Crystal  Symmetry  Case  Theory  z_max − z_min of the non-H nuclei in the slab [angstrom]  Closest contact distance among atoms other than hydrogen [angstrom]
SiSn  Fmmm  (001) surface, 11.0 Å film, hydrogen-capped  r²SCAN  9.141  2.425